First-principles data

crystal; functional; nearest-neighbour Ta_ads–N_surf distance [angstrom]; minimum Ta(ads)-Ta(surf) bond distance [angstrom]; nearest-neighbour N_ads–Ta_surf distance [angstrom]; Ta–I bond length in the adsorbate [angstrom]; Ta–N bond length in the adsorbate [angstrom]; d_max(N-H) within the adsorbate [angstrom]
Ta(NH2)I(ads) on nitrogen-terminated ε-TaN(10-11); rev-vdW-DF2; 1.98; 2.78; 2.16; 2.70; 2.17; 1.03